Calculated properties

crystal	symmetry	system	functional	remark	result
Al3Ti	#139	aluminum-site fluorine, Al 2b site, D0_22 structure	r²SCAN	-	relaxation volume in a 256-site supercell 0.7 Å^3; distance from the point-defect atom to the closest titanium atom 2.10 Å; off-centre displacement of the F defect atom from its site 0.57 Å; Bader charge of the F defect atom -0.85 e
3C-SiC	F-43m	B on Si's site next to P on Si's site, in its lowest form at each charge	r²SCAN	not checked against measurements	relaxation volume of the defect with charge 0 -8.9 Å^3; lowest (most negative or least positive) strain derivative of the formation energy among defect orientations, (001) biaxial tension, q = 0 168 meV/%; largest (most positive or least negative) strain derivative of the formation energy among defect orientations, (001) biaxial tension, q = 0 173 meV/%; rate of change of the formation energy with uniaxial-stress tensile strain along [110], q = 0, lowest value over orientations 87 meV/%; dE_f/dε for uniaxial stress ∥ [110] (ε > 0 in tension, q = 0, max. over orientations) 92 meV/%